| Formula | Case | Functional | Remark | ¹⁷O QCC (C_Q) [MHz] | Quadrupolar asymmetry |
|---|---|---|---|---|---|
| low-density amorphous structure of InGaZnO$_{4}$ at 5.24 grams per cubic centimetre | O atom (neighbours Ga at 1.84 Å (which has 4 O), Ga at 1.84 Å (4 O), In at 2.50 Å (5 O); 2.35 Å from the defect) at interstitial H (charge -1; as H on metal; nearest metals In at 1.8 Å, In at 1.9 Å, Zn at 2.6 Å, Ga at 2.8 Å and In at 3.4 Å) | LAK on r²SCAN geometries | such values missed their lab check; a learned potential made the glass; usually not the lowest form at this charge; includes a lasting rearrangement of the glass | 5.39 | 0.37 |